Calculated properties

With DFT (r2SCAN), we obtain for Hf4TiW (Amm2) an average distance from Hf to its 12 nearest neighbors of 3.109 angstrom.

With DFT (r2SCAN), we obtain for In2Zr8TiHf (#12) an average distance from Hf to its 12 nearest neighbors of 3.147 angstrom and an average distance from Ti to its 12 nearest neighbors of 3.131 angstrom.

Calculations on HfTi3Au4 (Fmm2) with DFT (r2SCAN) yield an average distance from Hf to its 12 nearest neighbors of 2.934 angstrom.

Calculations on HfTiVSi2Ge (Pmmn) with DFT-PBEsol yield an average distance from Hf to its 12 nearest neighbors of 2.827 angstrom.